{"compound": "In₃P₂Sb", "space_group": "P3m1", "system": "point defect Te_{Sb}, 1 in 4", "method": "RPBE", "remark": "doubtful: it includes the strain energy of another functional's geometry", "substitution energy E_sub [eV]": -0.27}